Calculated properties

* gas-phase dissociative ionization e⁻ + HfCl4(NMe3) → HfCl3(NMe3)⁺ + Cl + 2 e⁻: r2SCAN-D4//ωB97X-D3(BJ) (remark: not checked against measurements) thermochemical threshold Eth(0 K) 10.43 eV